First-principles data

1. gallium nitride (GaN), Sn_Ga–Cd_Ga center, lowest-energy structure taken separately for each charge: DFT-HSE06 (remark: a charge isn't stable at this strain; not checked against measurements) transition level above the valence band top at -2% biaxial strain in the (001) plane (+1/0) -0.086 eV